According to r2SCAN meta-GGA, a Be-on-C substitution (BeC) in 4H-SiC (at the k site of C, total magnetic moment 1 μ_B for q = -1 and 0 μ_B for q = -2) (remark: the same atoms are lower as another defect) has a ΔQ (-1/-2) of 0.97 amu^½ Å and a largest atom displacement on changing charge state, -1/-2 of 0.08 Å.
According to HSE06 hybrid DFT, interstitial C in α-quartz SiO2 (P3221) (net spin 0 μB at charge +2 and 1 μB at charge +1) (remark: the same atoms are lower as another defect; one charge is never the lowest (negative U)) has a ΔQ (+2/+1) of 8.81 amu^½ Å and a largest atom displacement on changing charge state, +2/+1 of 1.15 Å.